First-principles data

formula & symmetry & theory & real relative permittivity (n² − k²) at 633 nm & imaginary part of the relative permittivity at 633 nm \\
\hline
intermetallic Ta₂Ga₃ & C2/m & r2SCAN & 4.2 & 23 \\
calcium palladium gallium germanide (Ca₂Pd₃GaGe₄) & P4̄m2 & r2SCAN & -7.0 & 13 \\
hafnium nickel germanide (HfNi₅Ge) & P4/mmm & r2SCAN & -0.70 & 35 \\
Co2NiRh5 & I4/mmm & r2SCAN & -22 & 33 \\
tantalum niobium silicide (TaNb₄Si₃) & I4/mcm & r2SCAN & 1.6 & 24 \\
strontium palladium copper silicide (Sr₂PdCu₄Si₃) & P4̄m2 & r2SCAN & -5.8 & 12 \\
intermetallic Co₄Pt₃ & I4/mmm & r2SCAN & -17 & 26 \\
niobium iridium silicide (NbIrSi) & Pnma & r2SCAN & 9.8 & 28 \\
B33 HfPt & Cmcm & r2SCAN & -0.69 & 20 \\
intermetallic Y₃PdCu₂Al₃ & P6̄2m & r2SCAN & -0.71 & 15 \\
barium indium tin oxide (Ba₂InSnO₆) & Fm3̄m & r2SCAN & 2.2 & 0.24 \\
copper aluminum silicide (Cu₆AlSi) & Pmm2 & r2SCAN & -9.2 & 5.2 \\